{"formula": "rhombohedral silicon phosphide", "sg": "R3m", "case": "two-dimensional (2D) nanosheet, 1-layer slab", "xc": "rVV10", "CBM depth below vacuum [eV]": 4.50}
{"formula": "Sc2ZnO4", "sg": "R3m", "case": "neutral Zn-on-Sc antisite (4-fold site), 28-atom cell, from the pure elements", "xc": "HSE06", "remark": "doubtful: it includes the strain energy of another functional's geometry", "energy of formation [eV]": 7.57}
{"formula": "cubic Na₂LiRhH₆", "sg": "Fm-3m", "xc": "LAK", "electron band mass [m_0]": 0.74}
{"formula": "Ru3PtGeSi3", "sg": "P4mm", "xc": "HSE06", "electronic DOS in a window of about ±0.2 eV centered on the Fermi energy [states/eV per atom]": 0.263}
{"formula": "rhombohedral In₂CS", "sg": "R-3m", "xc": "r2SCAN", "V/N [Å3/atom]": 16.9}
{"formula": "InAlSe2", "sg": "Cc", "xc": "PBEsol", "aggregate shear-wave velocity VS [km/s]": 1.752, "θD from elastic constants [K]": 196.4}
{"formula": "rhombohedral Y₆UO₁₂", "sg": "R-3", "case": "neutral Y interstitial, supercell size: 38 atoms, reference: pure elements", "xc": "HSE06", "remark": "doubtful: it includes the strain energy of another functional's geometry", "energy of formation [eV]": -0.53}
{"formula": "tetragonal HfNbAu", "sg": "P4/nmm", "case": "neutral Hf on the Nb site, supercell size: 24 atoms", "xc": "r2SCAN", "mean outward displacement of first-shell atoms from the defect site [Å]": 0.023, "largest displacement magnitude among host-lattice atoms [Å]": 0.064}
{"formula": "(010) orthorhombic CaMg₅Pt₆ surface", "sg": "Cmmm", "case": "6.4 Å thin film", "xc": "r2SCAN", "remark": "doubtful", "electronic DOS in a window of about ±0.2 eV centered on the Fermi energy [states/eV per atom]": 0.437}
{"formula": "(10-10) trigonal Au₂In₆Sn surface", "sg": "P-3m1", "case": "8.0 Å thin film", "xc": "HSE06", "remark": "doubtful", "electronic DOS in a window of about ±0.2 eV centered on the Fermi energy [states/eV per atom]": 0.316}
{"formula": "cubic KAg₃ZrSe₄", "sg": "P-43m", "xc": "r2SCAN", "unit cell dimension a [Å]": 6.489}
{"formula": "L12 Pd3Sn", "sg": "Pm-3m", "case": "(311) surface, 3.6 Å film", "xc": "PET-OMat-S+D3(BJ) (machine-learned potential)", "surface energy per unit area [J/m^2]": 1.95}
{"formula": "tetragonal zinc indium selenide", "sg": "P-42m", "case": "neutral Zn vacancy, supercell size: 28 atoms", "xc": "PBEsol", "total spin magnetic moment of the cell [Bohr magnetons]": 2, "highest spin moment of any atom [Bohr magnetons]": 0.323}
{"formula": "orthorhombic Cd₃Zn₂S₄Te", "sg": "Imm2", "case": "neutral Zn on the Cd site (site 1 of 3), supercell size: 30 atoms, reference: pure elements", "xc": "r²SCAN+D4+SOC", "remark": "doubtful: it includes the strain energy of another functional's geometry", "energy of formation [eV]": -0.10}
{"formula": "(010) monoclinic PtAg₃ surface", "sg": "C2/m", "case": "5.7 Å thin film", "xc": "PBEsol", "electronic DOS in a window of about ±0.2 eV centered on the Fermi energy [states/eV per atom]": 0.269}
{"formula": "monoclinic ScAl₂B₃N₆", "sg": "Cm", "case": "substitutional Sn on the Al site (site 2 of 2), substitution level 1/6", "xc": "HSE06", "unit cell dimension a [Å]": 11.15, "unit-cell edge length b [Å]": 2.874, "c [Å]": 6.726, "average distance from the dopant site to its 4 nearest neighbors [Å]": 2.027, "relative change in volume per atom [%]": 2.638}
{"formula": "(110) orthorhombic ordered InTe₀.₅S₀.₅ surface", "sg": "Pmn2₁", "case": "15.6 Å thin film", "xc": "rMS-RPBEl", "remark": "doubtful", "computed bandgap [eV]": 0.85}
{"formula": "Ti₂TaIr", "case": "(110)-cut slab, thickness: approx. 9 Å", "xc": "LDA", "computed bandgap [eV]": 0.00}
{"formula": "tetragonal LaIrPtSi₂", "sg": "P4/nmm", "xc": "PET-OMAD-S (machine-learned potential)", "remark": "without LO-TO splitting", "highest-frequency Γ mode without LO–TO splitting [1/cm]": 394}
{"formula": "(11-20) rhombohedral Ni₂CuAl₄ surface", "sg": "R3m", "case": "6.9 Å thin film", "xc": "PBEsol", "vacuum work function [eV]": 4.29}
{"formula": "triclinic MgCd₂Te₂Se", "sg": "P1", "xc": "HSE06", "directionally averaged hole effective mass (harmonic mean) [m_0]": 0.353, "ΔE_mix vs. Cc MgCd₂Te₃ and Cc MgCd₂Se₃ [meV atom⁻¹]": 13.17}
{"formula": "tetragonal AgAl₆", "sg": "I4/mmm", "xc": "TASK", "computed bandgap [eV]": 0.00}
{"formula": "CuHgSeBr", "sg": "Pmma", "case": "Sb substituting for Hg (site 2 of 2), 1 in 8", "xc": "HSE06", "remark": "doubtful: it includes the strain energy of another functional's geometry", "energy of substitution [eV]": 2.08}
{"formula": "rhombohedral Zr₃VS₈", "sg": "R-3m", "xc": "rVV10", "elastic modulus C13 [GPa]": 13.50, "elastic modulus C33 [GPa]": 40.79, "elastic modulus C44 [GPa]": 2.88, "highest spin moment of any atom [Bohr magnetons]": 1.009, "Poisson's ratio (Hill)": 0.311}
{"formula": "rhombohedral TiGaF₆", "sg": "R-3", "case": "substitutional Sn on the Ti site, substitution level 1/4", "xc": "HSE06", "electronic DOS in a window of about ±0.4 eV centered on the Fermi energy [states/eV per atom]": 0.132, "degree of spin polarisation around EF [%]": 99.73, "total spin magnetic moment of the cell [Bohr magnetons]": 2, "highest spin moment of any atom [Bohr magnetons]": 0.532}
{"formula": "Rb4HClBr2", "sg": "P2/m", "xc": "PBEsol", "remark": "doubtful", "electron band mass [m_0]": 0.85}
{"formula": "MgScZr", "sg": "P4/nmm", "xc": "HSE06", "computed bandgap [eV]": 0.00}
{"formula": "(100) tetragonal KNaSmNbO₅ surface", "sg": "P4/nmm", "case": "11.3 Å thin film", "xc": "PBEsol", "total magnetic moment per atom [μB per atom]": 0.56}
{"formula": "Zr2FePtSbAs", "sg": "Cc", "xc": "HSE06", "density [g cm⁻³]": 9.280, "mean nearest-neighbour distance [Å]": 2.554, "unit cell dimension a [Å]": 8.653, "unit-cell edge length b [Å]": 8.653, "c [Å]": 7.376, "β (conventional cell) [°]": 125.3}
{"formula": "PbSnSe₂", "case": "neutral Pb on the Sn site in a sheet, supercell size: 36 atoms", "xc": "rVV10", "remark": "doubtful", "ionization potential (IP) [eV]": 5.69}
{"formula": "(100) orthorhombic TiCo₂NiSi₂ surface", "sg": "Pmn2₁", "case": "5.4 Å thin film", "xc": "LDA", "remark": "doubtful: it includes the strain energy of another functional's geometry", "surface energy per unit area [J/m^2]": 2.65}
{"formula": "(010) monoclinic YSc₂Hf₃N₆ surface", "sg": "C2/m", "case": "4.8 Å thin film", "xc": "HSE06", "remark": "doubtful: it includes the strain energy of another functional's geometry", "surface energy per unit area [J/m^2]": 3.32}